compound & symmetry & case & theory & result \\
\hline
Ba$_3$VO$_6$ & Cmc2$_1$, no. 36 & - & r2SCAN & calculated Kane energy at the minimum direct band gap 0.00 eV \\
Ba$_3$Fe$_2$O$_5$ & Immm, no. 71 & element: Fe & PBEsol+U+V (U and V by linear response) & PBEsol+U+V band gap 0.90 eV \\